an isolated slab with 6 metal-atom layers built from bulk P21/c HfO2 in the (-111) orientation (bare, doped with 1 Ti for Hf per 44 Å² cell, dopants in the middle layers) was studied in r²SCAN on r²SCAN+rVV10 geometries (remark: not checked against measurements), where its dopant solution energy (rutile TiO2 consumed, monoclinic HfO2 formed) equals 0.314 eV per Ti and its absolute difference in vacuum-level step between the doped and undoped films equals 0.10 eV.